Computed values

[HSE06] LaCo4B4 [P42/n], Sr substituting for La, 1 in 4: DOS near EF (about ±0.4 eV) = 0.276 states/eV per atom
[HSE06] ordered Hg0.5Zn0.5Se0.5Te0.5 [P1], neutral Se vacancy (next to 2 Hg and 2 Zn), supercell of 32 atoms: computed max. energy gap near EF = 1.462 eV, computed HOMO-LUMO energy gap ΔEHL = 1.462 eV
[PBEsol] YCrO4 [I41/amd], (110) surface, 5.0 Å thin film: surface energy = 0.8 J/m2
[HSE06] ScCrAs2 [R-3m], (11-20) surface, 7.5 Å thin film: computed Eg = 0.0 eV